Ni2SnO4 (Fd-3m) / r2SCAN+rVV10 (remark: not the ground state) / E_f: -1.45 eV/atom